Computed values

With r²SCAN, we obtain for triclinic disilver dimolybdate a ΔHf of -1.61 eV/atom.